First-principles data

- amorphous multicomponent oxide with In, Ga and Zn cations in a mole ratio of 3:2:1, O atom (bonded to 1 In, 1 Ga and 1 Zn; 2.86 Å from the defect) at an O vacancy (charge +2; the missing O was bonded to 2 In, 1 Ga and 1 Zn; nearest metals In at 2.4 Å, In at 2.5 Å, Ga at 2.6 Å, Zn at 2.9 Å and Zn at 3.0 Å): LAK on r²SCAN geometries (remark: such values missed their lab check; a learned potential made the glass) quadrupole coupling C_Q of ¹⁷O 4.72 MHz
- amorphous In-Ga oxide (In:Ga = 2:1), O atom (bonded to 2 In and 1 Ga; 3.28 Å from the defect) at an O vacancy (charge 0; the missing O was bonded to 4 In; nearest metals In at 1.6 Å, In at 2.2 Å, In at 2.2 Å, In at 2.6 Å and In at 3.6 Å): r²SCAN (remark: such values missed their lab check; a learned potential made the glass; the sign means little, as η is near 1) quadrupole coupling C_Q of ¹⁷O 3.92 MHz, field-gradient asymmetry η 0.96
- amorphous multicomponent oxide with In, Ga and Zn cations in a mole ratio of 1:4:1, O atom (bonded to 3 Ga; to 4 Ga without the defect; 3.81 Å from the defect) at an O vacancy holding two H (charge 0; as two H on metals; the missing O was bonded to 2 Ga and 1 Zn; nearest metals Ga at 1.8 Å, Ga at 2.4 Å, Zn at 2.6 Å, Ga at 3.0 Å and Ga at 3.6 Å): r²SCAN (remark: such values missed their lab check; a learned potential made the glass; includes a lasting rearrangement of the glass) quadrupole coupling C_Q of ¹⁷O 5.32 MHz, field-gradient asymmetry η 0.21
- amorphous In-Ga-Zn oxide (In:Ga:Zn = 2:1:1), O atom (bonded to 4 In; 2.38 Å from the defect) at an O vacancy with one H 2.6 Å away (charge -1; as H on metal; the missing O was bonded to 3 In; the metals nearest to the vacant site are In at 1.7 Å, In at 1.8 Å, In at 2.3 Å, In at 3.1 Å and Ga at 3.4 Å): r²SCAN (remark: such values missed their lab check; a learned potential made the glass; it may ionize in a larger cell; metals trap two of the electrons, and in HSE06 such forms are almost never as stable as charge +1; the sign means little, as η is near 1) quadrupole coupling C_Q of ¹⁷O 2.19 MHz, field-gradient asymmetry η 0.95
- amorphous multicomponent oxide with In, Ga and Zn cations in a mole ratio of 5:1:6, O atom (bonded to 3 In and 1 Zn; 2.59 Å from the defect) at interstitial H (charge +1; as a hydroxyl; nearest metals Zn at 2.4 Å, Zn at 2.4 Å, In at 2.6 Å, Ga at 2.7 Å and In at 2.9 Å): LAK on r²SCAN geometries (remark: such values missed their lab check; a learned potential made the glass) quadrupole coupling C_Q of ¹⁷O 1.98 MHz
- amorphous Ga-Zn oxide (Ga:Zn = 2:1), O atom (bonded to 2 Ga and 1 Zn; 3.07 Å from the defect) at an O vacancy holding one H (charge +1; as H on metal; the missing O was bonded to 3 Ga; nearest metals Ga at 1.6 Å, Ga at 2.2 Å, Ga at 2.7 Å, Zn at 3.2 Å and Ga at 3.5 Å): LAK on r²SCAN geometries (remark: such values missed their lab check; a learned potential made the glass) quadrupole coupling C_Q of ¹⁷O 4.78 MHz
- amorphous In-Ga-Zn oxide (In:Ga:Zn = 3:1:1), O atom (bonded to 3 In at 2.08 to 2.18 Å), defect-free, quenched sample 7: HSE06 on r²SCAN geometries (remark: such values missed their lab check; a learned potential made the glass) quadrupole coupling C_Q of ¹⁷O 4.86 MHz
- amorphous In-Ga mixed oxide with a molar In-to-Ga ratio of 1:5, O atom (bonded to 1 In and 2 Ga; 2.86 Å from the defect) at an O vacancy (charge 0; the missing O was bonded to 3 Ga; nearest metals Ga at 1.9 Å, Ga at 2.2 Å, Ga at 2.4 Å, Ga at 2.6 Å and Ga at 3.9 Å): HSE06 on r²SCAN geometries (remark: such values missed their lab check; a learned potential made the glass; the sign means little, as η is near 1) quadrupole coupling C_Q of ¹⁷O 5.98 MHz
- amorphous multicomponent oxide with In, Ga and Zn cations in a mole ratio of 1:3:6, O atom (bonded to 2 Ga and 1 Zn; 2.94 Å from the defect) at interstitial H (charge +1; as a hydroxyl; nearest metals Ga at 2.4 Å, Zn at 2.6 Å, Zn at 2.6 Å, Ga at 2.8 Å and Zn at 3.1 Å): LAK on r²SCAN geometries (remark: such values missed their lab check; a learned potential made the glass) quadrupole coupling C_Q of ¹⁷O 4.02 MHz
- amorphous In-Ga mixed oxide with a molar In-to-Ga ratio of 1:1, O atom (bonded to 3 Ga at 1.89 to 2.01 Å), defect-free quenched configuration #5: r²SCAN (remark: such values missed their lab check; a learned potential made the glass) quadrupole coupling C_Q of ¹⁷O 4.59 MHz, field-gradient asymmetry η 0.38
- amorphous multicomponent oxide with In, Ga and Zn cations in a mole ratio of 2:3:1, O atom (bonded to 3 In and 1 Zn; 2.67 Å from the defect) at an O vacancy (charge 0; the missing O was bonded to 2 In, 1 Ga and 1 Zn; nearest metals Zn at 1.6 Å, Ga at 1.7 Å, In at 2.4 Å, In at 2.6 Å and In at 3.5 Å): r²SCAN (remark: such values missed their lab check; a learned potential made the glass) quadrupole coupling C_Q of ¹⁷O 3.11 MHz, field-gradient asymmetry η 0.72
- amorphous In-Zn mixed oxide with a molar In-to-Zn ratio of 1:3, O atom (bonded to 1 In and 3 Zn; to 1 In and 2 Zn without the defect; 3.52 Å from the defect) at interstitial H (charge -1; as a hydroxyl; nearest metals Zn at 2.2 Å, Zn at 2.4 Å, Zn at 2.5 Å, Zn at 2.5 Å and Zn at 2.6 Å): HSE06 on r²SCAN geometries (remark: such values missed their lab check; a learned potential made the glass; it may ionize in a larger cell; metals trap two of the electrons, and in HSE06 such forms are almost never as stable as charge +1) quadrupole coupling C_Q of ¹⁷O -2.61 MHz